DFT results

[DLPNO-CCSD(T)/CBS//B3LYP-D4 plus ωB97M-V/SMD solvation] splitting of the silicon–oxygen bond in SiH₃-OH by an F⁻ ion in water, 3 added explicit waters, c(etchant) = 1 mol/L, along the associative path (remark: this method missed its lab check; rough, as its top isn't a saddle): Gibbs energy barrier at 25 °C (largest rise from the reactants or any minimum reached first) = 83.7 kJ/mol, log10 of the Eyring rate per bond in s⁻¹ (25 °C, 1 mol/L of etchant) = -1.9